DFT results

With r2SCAN with HSE06 band edges, we obtain for Zr_La in La₂O₉W₂ (P-1) (2i site at (0.34, 0.85, 0.74)) (remark: further charges may be stable) a 300 K emission peak width (FWHM) for capture of a VBM hole by the 0 charge state of 0.66 eV.
Calculations on Sr_Ag in AgCu₂PS₄ (I-42m) with r2SCAN with HSE06 band edges yield a 300 K emission peak width (FWHM) for capture of a VBM hole by the -1 charge state of 0.31 eV.
Calculations on Tiᵢ in N₂O₃Ti₃ (Cm) with r2SCAN with HSE06 band edges yield a 300 K emission peak width (FWHM) for capture of a VBM hole by the +3 charge state of 0.48 eV.
With r2SCAN with HSE06 band edges, we obtain for Li on Sr's site in SrGaAlS4 (P4/nbm) (remark: further charges may be stable) a luminescence band width at 300 K for capture of an electron by the defect with charge 0 of 0.44 eV.